gaseous AsO(OH)⁻, doublet, anion of: hydroxooxoarsenic
functional: ωB97X-D3(BJ)
shortest central atom–ligand distance d(As–O): 1.675 Å
center-to-ligand d_max(As–O): 1.870 Å
O–As–O interatomic angle: 100 degrees